Calculated properties

| formula | symmetry | system | method | remark | average phonon-defect scattering rate at 0.5 THz due to force-constant changes only [ns⁻¹] | average phonon-defect scattering rate at 1 THz due to force-constant changes only [ns⁻¹] | average phonon-defect scattering rate at 1.5 THz due to force-constant changes only [ns⁻¹] | average phonon-defect scattering rate at 2 THz due to force-constant changes only [ns⁻¹] | average phonon-defect scattering rate at 3 THz due to force-constant changes only [ns⁻¹] | average phonon-defect scattering rate at 4 THz due to force-constant changes only [ns⁻¹] |
|---|---|---|---|---|---|---|---|---|---|---|
| ZnInGaO4 | R3m, rhombohedral | Si interstitial defect, ordered approximant, net defect charge +4 e, 1×10²⁶ defects/m³, e-ph scattering omitted | r2SCAN + T-matrix and Boltzmann transport | this method missed its lab check on dopants that give free carriers; the defect's scattering is probably a little low; the real, disordered material conducts heat much less well; rough, as an atom is too loosely held to be harmonic; its structure depends on the supercell's size | 3.5 | 78 | 130 | 260 | 130 | 180 |